Simulation summary

| formula | system | functional | remark | EA_adiab [eV] |
|---|---|---|---|---|
| gaseous SiH3Cl | name: chlorosilane | ωB97M-V//ωB97X-D3(BJ) | the ion is at best metastable | -0.35 |